crystal & space group & method & remark & formation energy referenced to the Cccm phases of CaAl$_{2}$Se$_{4}$ and CaAl$_{2}$S$_{4}$ [meV atom⁻¹] \\
\hline
Al$_{2}$CaSSe$_{3}$ & Ccc2 & HISS & doubtful: it includes the strain energy of another functional's geometry & 8.085 \\